According to PBEsol+U, a sheet of ThNI has an ionization potential of 5.88 eV. At the LDA level, MnFe3Si4 (#146) (remark: doubtful: it includes the strain energy of another functional's geometry) shows a formation energy of -0.66 eV atom⁻¹. At the HSE06 level, UAg2 (#63) shows a formation energy of 0.00 eV atom⁻¹. At the HISS level, neptunyl difluoride (#166) (+2% uniaxial strain along [11-20]) shows a highest spin moment of any atom of 0.822 Bohr magnetons.